DFT results

1. amorphous SiO2 with 4.1 OH per nm², reaction [C4H10O3P]* + Mo(cht)(CO)3 → [C4H10O3P]Mo(cht)(CO)2* + CO (Mo(cht)(CO)3 = tricarbonyl(cycloheptatriene)molybdenum) at a full inhibitor layer of butylphosphonic acid (bound by BuPO3H2 + OH* → PC4H10O3* + H2O; 3.4 per nm²), 1.45 nm² cell, gas at 10 Pa: transition-state theory on HSE06-D3(BJ)//r²SCAN+rVV10 (remark: not checked against measurements; a spectator ligand has slipped on or left its metal; an unconfirmed saddle; one patch of a glass that a learned potential made; the separated products may be too high; the slab has a lower form; with estimated vibrations) log10(net TOF / s⁻¹) at 150 °C, without competing reactions -16.5, log10(net TOF / s⁻¹) at 250 °C, without competing reactions -13.3, log10(net TOF / s⁻¹) at 350 °C, without competing reactions -11.1